When SnPb3Te4 in R3m is calculated with PBEsol, the calculated energy gap is 0.00 eV. When Ti4CdSnC2 in P-6m2 (keeping the Zr4CdSnC2 lattice) is calculated with PBE, the calculated energy gap is 0.00 eV.